Within TPSS, Ti2NbN3 in Pmmn (remark: doubtful: it includes the strain energy of another functional's geometry) is found to have an E − E(Pmmm ordering) of -9.385 meV/atom.